Simulation summary

DFT-r2SCAN gives wurtzite Al₀.₆₇Sc₀.₃₃N with 8.33% Ga on the cation sublattice ((0001) epitaxial film, -3% biaxial strain, alloy modeled by one Al₂₈Sc₁₆Ga₄N₄₈ SQS) (remark: not checked against measurements) a lattice constant a of 3.170 Å and a lattice constant c of 5.202 Å.
DFT-r2SCAN gives a Zn atom (bonded to 5 O; 2.56 Å from the defect) at interstitial H (charge +1; as a hydroxyl; nearest metals Zn at 2.3 Å, In at 2.5 Å, Zn at 2.6 Å, Ga at 2.6 Å and Zn at 2.8 Å) in InGaZnO₄ in the amorphous phase (remark: such values missed their lab check; a learned potential made the glass) a quadrupole coupling C_Q of ⁶⁷Zn of -12.7 MHz and a field-gradient asymmetry η of 0.72.
HSE06-D3(BJ)//r2SCAN+rVV10 predicts that the etch step (*Ge)(*GeH)2GeCl + HCl(g) → (*Ge)(*GeH)GeCl2 + *GeH2 (HCl breaking the Ge-Ge chain bond) on Ge(110) with a single hydrogen atom chemisorbed on each first-layer germanium atom (cell area 1.36 nm²) (remark: its k-points omit Γ, so the gap may be too wide) has a calculated gap of the thin slab with its surface states (before the step) of 2.47 eV, a highest occupied level of the slab (before the step, relative to vacuum) of -5.37 eV, a lowest unoccupied level of the slab (before the step, relative to vacuum) of -2.90 eV, a calculated gap of the thin slab with its surface states (after the step, with any gaseous product gone) of 2.12 eV, a highest occupied level of the slab (after the step, with any gaseous product gone, relative to vacuum) of -5.54 eV and a lowest unoccupied level of the slab (after the step, with any gaseous product gone, relative to vacuum) of -3.42 eV.
r2SCAN+rVV10 predicts that polar orthorhombic (Pca21) Hf0.5Zr0.5O2 with Y on 6.25% of the cation sites and compensating vacancies on 1.56% of the O sites ((001) film at -1% biaxial strain, one quasi-random Hf15Zr15Y2O63 cell) (remark: not checked against measurements) has a mean static permittivity (at fixed strain) of 22.1, a static permittivity normal to the film (at fixed strain) of 24.3, a mean optical permittivity of 4.82, a static permittivity along the long axis a (at fixed strain) of 19.2, a static permittivity along b (at fixed strain) of 22.9 and a static permittivity along the polar axis c (at fixed strain) of 24.3.
PBEsol (partly with r2SCAN force constants) + T-matrix and Boltzmann transport predicts that H replacing O in wurtzite beryllium monoxide (charge state +1, free-carrier scattering neglected, defect concentration 1 × 10²⁰ cm⁻³, directionally averaged) (remark: the same calculation in r2SCAN missed its lab check on dopants that give free carriers; the defect's scattering is probably a little low) has a lattice thermal conductivity at 200 K of 321 W/(m K), a lattice thermal conductivity at 400 K of 157 W/(m K) and a lattice thermal conductivity at 600 K of 107 W/(m K).
DFT-r2SCAN predicts that an O atom (bonded to 4 In; 2.81 Å from the defect) at interstitial H (charge -1; as a hydroxyl; nearest metals In at 2.5 Å, Zn at 2.6 Å, In at 2.7 Å, In at 2.9 Å and In at 2.9 Å) in amorphous indium zinc oxide with an atomic In:Zn ratio of 2:1 (remark: not checked against measurements; a learned potential made the glass; it may ionize in a larger cell; metals trap two of the electrons, and in HSE06 such forms are almost never as stable as charge +1; includes a lasting rearrangement of the glass; without the cell's charged background, about 0.2 eV higher per unit of positive charge; with the core hole its sign may differ) has an initial-state O 1s binding-energy shift (relative to its element's mean in the defect-free film) of 0.12 eV and an initial-state O 1s binding-energy shift (relative to the same atom without the defect) of -0.16 eV.
r2SCAN+rVV10 gives Lu-doped polar orthorhombic ZrO₂ (Pca2₁) with Lu on 6.25% of cation sites and charge-compensating vacancies on 1.56% of O sites ((001) epitaxial film, +2% biaxial strain, alloy modeled by one Zr₃₀Lu₂O₆₃ SQS) a mean Born effective charge of Lu of 3.87 e, a mean Born effective charge of Zr of 5.34 e and a mean Born effective charge of O of -2.66 e.
r2SCAN on HSE06 geometries gives a native O interstitial neighboring Ge replacing Si in α-quartz silicon(IV) oxide (charge +2, spin 1, about C1 symmetry, nucleus: O with 1 O at 1.22 Å, part of the defect and with the most spin) a quadrupole coupling eQVzz/h of ¹⁷O of -8.59 MHz and a net spin on the atom (in its Voronoi cell) of 1.137 electrons.
RPBE gives Cu3Sn [P63/mmc] (remark: not checked against measurements) a product ρλ of resistivity and mean free path (constant mean free path, along a) of 10.6 ×10⁻¹⁶ Ω m², a product ρλ of resistivity and mean free path (constant mean free path, along c) of 10.3 ×10⁻¹⁶ Ω m² and a product ρλ of resistivity and mean free path (constant mean free path, averaged over directions) of 10.5 ×10⁻¹⁶ Ω m².
DFT-r2SCAN predicts that Sn dopant on the Si lattice site at the Shockley partial with 90° between its line and Burgers vector in elemental silicon (Si) [Fd3̄m] (Burgers vector 1/6⟨112⟩, line along ⟨110⟩, glide plane (111), core structure: glide set, with the double-period reconstruction, one defect per 15.4 Å of line) (remark: this method missed its lab check) has a binding energy to the dislocation (positive if they attract, Fermi level 0.07 eV above the valence band) of 0.50 eV and a binding energy to the dislocation (positive if they attract, Fermi level 0.59 eV above the valence band) of 0.50 eV.
DFT-PBEsol gives Cᵢ migration in monoclinic gallium sesquioxide (path: the lowest for long-range travel along one line, charge +4) (remark: not checked against measurements) a migration barrier of 1.24 eV.
r2SCAN+rVV10//rev-vdW-DF2 predicts that CHOH* dissociation into HCO* and H* on the Si-terminated C49-TiSi₂(021) surface (a < c < b) (remark: the same calculation in rev-vdW-DF2 missed its lab check) has an activation barrier from the adsorbed reactant of 0.47 eV.
r2SCAN+rVV10 on rev-vdW-DF2 geometries predicts that an ordered monolayer of the thiol C11H25NS (R-SH → RS* + ½ H2, R = 11-aminoundecyl) on bare Cu(111) substrate (remark: not checked against measurements; without the metal adatoms that real thiolates bind; a small difference, which magnifies errors) has a reaction energy per added molecule (on going from 3.64 to 4.55 per nm², negative if favourable) of -1.9 eV and a reaction energy per added molecule (on going from 4.55 to 5.21 per nm², negative if favourable) of -2.6 eV.
DFT-PBEsol gives Se replacing O in magnesium monoxide (MgO) [Fm3̄m] (electrically neutral) a distance from Se to Mg (the 6 nearest Mg) of 2.30 Å and a stretching force constant between Se and Mg (the 6 nearest Mg) of 10.0 eV/Å².
DFT (LDA) predicts that La-doped polar orthorhombic Hf₀.₅Zr₀.₅O₂ (Pca2₁) with La on 6.25% of cation sites and charge-compensating vacancies on 1.56% of O sites ((111) film, -3% biaxial strain, Hf₁₅Zr₁₅La₂O₆₃ SQS cell, homogeneous polarization switching via Pbcm with O crossing the cation planes) (remark: not checked against measurements) has a switching barrier of 109.5 meV per formula unit, an energy of the reversed state relative to the start, with the dopants left in place of 14.0 meV per formula unit and a spontaneous polarization (half the charge switched along c) of 63.5 μC/cm².
RPBE on rescaled r2SCAN geometries predicts that Br trapped at a vacancy in Ir [Fm-3m] (Br next to 12 Ir, including the vacancy's formation, Br taken from Br2 gas) (remark: not checked against measurements) has a solution energy (without zero-point energy) of 4.77 eV and a solution energy (with zero-point energy from r2SCAN) of 4.78 eV.
rev-vdW-DF2 gives *CCCCC → *CCC + *C2 on the Al-terminated (110) facet of Al₃Ti (remark: not checked against measurements) a reaction energy (each species adsorbed separately) of -0.58 eV.
DFT-r2SCAN gives an extra Na atom in amorphous Ta50Si20N30 (relaxed from the largest voids, mean over sites) (remark: a learned potential made the glass) a Bader charge of Na (at rest) of 0.79 e, a Bader volume of Na (at rest) of 7.0 Å³, a magnetic moment of Na (at rest) of 0.0 μB and a distance from Na to its nearest atom (at rest) of 2.27 Å.
r2SCAN-D4//ωB97X-D3(BJ) gives dissociative electron ionisation of an isolated InH(NH₃) molecule into In(NH₃)⁺, atomic hydrogen and 2 outgoing electrons (remark: not checked against measurements) a thermochemical threshold energy at 0 K of 7.54 eV.
ωB97M-V//ωB97X-D3(BJ) gives gaseous AlMe3(AsH3) (name: (arsine)trimethylaluminium) a As 4p share of the extra electron's orbital in the fragmented anion of 68 %, a H 1s share of the extra electron's orbital in the fragmented anion of 18 %, a Al 3p share of the extra electron's orbital in the fragmented anion of 6 % and a root-mean-square radius of the extra electron's orbital in the fragmented anion of 2.2 Å.
B2GP-PLYP-D3(BJ)//ωB97X-D3(BJ) predicts that gaseous SiH3(SH) (name: (sulfanyl)silane) (remark: not checked against measurements) has a vertical ionization energy of 9.90 eV and an adiabatic ionization energy of 9.59 eV.
transition-state theory on r2SCAN-D4//PBE0-D3(BJ) predicts that the gas-phase reaction AlH2Cl → AlH + HCl (remark: not checked against measurements; the saddle lies below the separated products) has a log10 of the high-pressure rate constant in s⁻¹ (200 °C) of -17.6, a log10 of the high-pressure rate constant in s⁻¹ (300 °C) of -12.1 and a log10 of the high-pressure rate constant in s⁻¹ (400 °C) of -8.2.
DFT-r2SCAN gives an O atom (neighbours Zn at 1.92 Å (which has 4 O), In at 2.04 Å (6 O), In at 2.06 Å (6 O)) in amorphous phase of In-Ga-Zn-O with 5:1:3 cation stoichiometry (no defects, quench #4) (remark: not checked against measurements; a learned potential made the glass) an initial-state O 1s binding-energy shift (relative to its element's mean in the defect-free film) of -0.33 eV.
DFT-r2SCAN predicts that S replacing O in monoclinic hafnium(IV) oxide [P2₁/c] (O site with 3 Hf ligands, mean bond length 2.08 Å, net spin moment 0 μB when the charge is +8 and 1 μB when it is +7) (remark: it has rearranged away from the named sites; the same atoms are lower as another defect; one charge is never the lowest (negative U); an unsure charge correction; the carrier changes its orbital on the way; one vibration describes it poorly; from an extrapolated curve; such barriers missed their lab check, and real ones can be far lower) has a Marcus capture barrier (electron capture at charge +8) of 0.12 eV.
binary-encounter-Bethe (BEB) theory on Hartree-Fock orbitals with an ωB97M-V threshold gives gaseous MoBr4 (name: molybdenum tetrabromide) (remark: not checked against measurements; its ionization threshold is unsure; Hartree-Fock's electronic state may differ from DFT's) an electron-impact ionization rate coefficient (Maxwellian electrons, kT = 2 eV) of 5.5e-16 m³/s, an electron-impact ionization rate coefficient (Maxwellian electrons, kT = 3 eV) of 4.5e-15 m³/s, an electron-impact ionization rate coefficient (Maxwellian electrons, kT = 5 eV) of 2.9e-14 m³/s and an electron-impact ionization rate coefficient (Maxwellian electrons, kT = 10 eV) of 1.5e-13 m³/s.
HSE06-D3(BJ)//r2SCAN+rVV10 gives the reaction Hf(CH3)3* + F* + CH4(g) → Hf(CH3)4* + HF(g) at a top Hf atom (originally bonded to 6 F) on HfF₄(100) surface (1.52 nm² supercell) (remark: not checked against measurements) a reaction energy of the ligand's uptake of 2.91 eV.
ωB97X-D3(BJ) predicts that gaseous RuH(OC6H5)(C6H6) has a dipole moment of 5.20 D.
RPBE//rev-vdW-DF2 gives H₂ adsorbed on C₆H₆-precovered Mo(110) with 1.1 C₆H₆ per nm² (supercell area of 1.75 nm²) (remark: the same calculation in rev-vdW-DF2 missed its lab check on clean surfaces) an adsorption energy (negative if bound) of -0.19 eV.
LAK with a full core hole on r2SCAN geometries predicts that an O atom (neighbours Ga at 1.81 Å (which has 4 O), Ga at 1.85 Å (4 O), Zn at 1.95 Å (4 O)) in amorphous phase of In-Ga-Zn-O with 2:1:2 cation stoichiometry (defect-free, melt-quenched sample 1, broadened by 1 eV, energy scale aligned to the experimental peak of ZnO) (remark: not checked against measurements; a learned potential made the glass) has a peak cross-section of the O K-edge absorption (1st of 3 peaks) of 1.03 Mb, a peak cross-section of the O K-edge absorption (2nd of 3 peaks) of 0.97 Mb and a peak cross-section of the O K-edge absorption (3rd of 3 peaks) of 0.47 Mb.
r2SCAN + T-matrix and Boltzmann transport predicts that Mg replacing B in boron nitride (BN) [F4̄3m] (defect density 1e20 cm-3, +1 charge state, 2 unpaired spins, electron-phonon scattering not included) (remark: this method missed its lab check on dopants that give free carriers; the defect's scattering is probably a little low; leaves out scattering by the defect's spin or reorientation; rough, as its spin state depends on the k-points; sensitive to a small gap between the defect's levels) has a mean phonon-defect scattering rate from the force-constant change alone (3 THz) of 0.36 ns⁻¹, a mean phonon-defect scattering rate from the force-constant change alone (4 THz) of 1.3 ns⁻¹, a mean phonon-defect scattering rate from the force-constant change alone (6 THz) of 8.3 ns⁻¹, a mean phonon-defect scattering rate from the force-constant change alone (8 THz) of 44 ns⁻¹, a mean phonon-defect scattering rate from the force-constant change alone (12 THz) of 250 ns⁻¹ and a mean phonon-defect scattering rate from the force-constant change alone (16 THz) of 130 ns⁻¹.
RPBE on r2SCAN+rVV10 geometries predicts that single Ni atom on freestanding 1H-MoS₂ monolayer with two adjacent S column vacancies (four S atoms missing) (remark: the same calculation in r2SCAN+rVV10 missed its lab check) has a binding energy (at its deepest site, against the free atom, positive if bound) of 3.52 eV, an energy relative to the free atom (at the transition state for passing through) of -1.74 eV, an energy relative to an adatom on the pristine sheet (at its deepest site) of -0.87 eV and an energy relative to an adatom on the pristine sheet (at the transition state for passing through) of 0.91 eV.
optB88-vdW on rev-vdW-DF2 geometries gives an ordered monolayer of the thiol C12H26S (R-SH → RS* + ½ H2, R = dodecyl) on bare Au(111) substrate (packing density 5.49 molecules/nm², 2 per supercell) (remark: not checked against measurements; noisy by about 0.05 eV; without the herringbone reconstruction) a work function of the uncoated surface of 5.49 eV.